Computed values

Q: What does mBJ give for BiF₄In (No. 4)?
A: The harmonic mean of the directional hole effective masses is 2.056 m₀.

Task: estimate the PBEsol result for C₂TaZr(112̄0) surface (No. 166) (4.8 Å thick).
Answer: average distance from each atom to its closest neighbor 2.178 Å, distance between the top and bottom atomic planes of the slab 3.180 Å and min. internuclear distance 2.140 Å